Simulation summary

Calculations on TiSn₂Se₆ in C2/m with PBE+D3(BJ) yield a unit-cell parameter a of 13.41 Å, a lattice parameter b of 3.733 Å, a c of 8.766 Å, a mass density of 5.854 g/cm3, a mean nearest-neighbour (NN) spacing of 2.638 Å and a cell angle beta (conventional cell) of 101.1 deg.
Calculations on ordered Cd₀.₂₅Zn₀.₇₅O in Amm2 with SevenNet-l3i5 (machine-learned potential) yield a G_Hill of 26.18 GPa, a Young's modulus (Voigt–Reuss–Hill average) of 72.67 GPa, a νH of 0.388, a vL (polycrystal) of 5.110 km/s, a S-wave velocity of the polycrystalline material of 2.186 km/s and a θD^el of 304.4 K.
With PET-OMAD-S (machine-learned potential), we obtain for TiSiC2 in P3m1 (-0.8% biaxial strain in the (0001) plane) an atomic volume of 12 Å3/atom.
With PBEsol, we obtain for TiN (titanium nitride) (remark: without LO-TO splitting) an ω_max(Γ) of 537 cm^-1.